Simulation summary

Be4 S3 Se1 (P4̄3m) was studied in LDA, where its mixing enthalpy with respect to F4̄3m BeSe and F4̄3m BeS equals 11.04 meV/atom.